Simulation summary

| formula | space group | system | method | atomic volume [A^3/atom] |
|---|---|---|---|---|
| ScZrSnN (scandium zirconium tin nitride) | P3̄m1 | - | HSE12+SOC | 17 |
| As1 Ga1 In3 P3 | Pm | (001) biaxial strain, ε = -0.75% | LDA | 24 |
| Sc₃Pd₂Zn intermetallic | P4/mmm | - | PBEsol | 18 |
| B2 TiAl | Pm-3m | - | EAM (force field) | 18 |